When the (100) surface of Hf4AuZn (C2/m) (11.4 Å film) is calculated with PBEsol, the density of states within about 0.2 eV of the Fermi level is 1.433 states/eV per atom. When a thin film exposing the (111) face of Mo (about 13 Å thick, with Au for the outermost Mo) is calculated with PBEsol, the density of states within about 0.2 eV of the Fermi level is 0.699 states/eV per atom.